Computed values

We ran GGA-PBEsol on a (100)-oriented monoclinic Na$_3$CsO$_2$ surface in #12 (6.7 Å film) and found that its VBM depth below vacuum is 2.4 eV.
When a (100)-oriented orthorhombic Ti$_2$Ag$_2$SiGe surface in #31 (3.8 Å film) is calculated with LDA, the electronic DOS in a window of about ±0.2 eV centered on the Fermi energy is 0.839 states/eV per atom.